DFT results

HSE06 on r²SCAN+rVV10 geometries predicts that parallel-stacked bilayer BN (Ab Bc registry) (anion sites in capitals, lowest plane first, at a biaxial strain of -1%) (remark: not checked against measurements) has a valence band maximum relative to the vacuum above (at K) of -6.474 eV, a share of the valence band maximum on layer 1 from the bottom of 100 % and a share of the valence band maximum on layer 2 from the bottom of 0.00 %.